We ran r2SCAN+rVV10 on Ba8PdBi5 in I-4, tetragonal and found that its closest Ba–Pd contact distance is 3.39 angstrom and its closest Ba–Bi contact distance is 3.50 angstrom.
We ran r2SCAN+rVV10 on NH4Mg(HSO4)(SO4)·2H2O in P-1, triclinic and found that its closest H–O contact distance is 0.97 angstrom, its closest N–H contact distance is 1.02 angstrom, its closest S–O contact distance is 1.45 angstrom and its closest Mg–O contact distance is 2.04 angstrom.
We ran r2SCAN on Rb2PuO3 in C2/m, monoclinic and found that its closest Pu–O contact distance is 2.27 angstrom and its closest Rb–O contact distance is 2.70 angstrom.
We ran r2SCAN on Sc2Ag3Au in P4mm and found that its closest Sc–Au contact distance is 2.85 angstrom, its closest Sc–Ag contact distance is 2.88 angstrom and its NN Ag–Ag separation is 2.89 angstrom.